Simulation summary

At the HSE06-D3(BJ)//r²SCAN+rVV10 with a ωB97M-V cluster correction level, the etch step (*O)SiF3 + CH3F(g) → *OCH3 + SiF4(g) (CH3F breaking the last Si-O back bond; once the site has reacted with 2 HF) on hydroxylated (101) face of α-cristobalite (SiO2) bearing 4.9 Q³ silanols per nm² (1.63 nm² slab model) (remark: r2SCAN+rVV10 missed its lab check on barriers; a higher saddle may lie on the way; the saddle covers only a later part of the step) shows a reaction barrier measured from the adsorbed initial state of 2.66 eV and a transition-state energy minus the sum of the isolated reactant energies of 2.31 eV.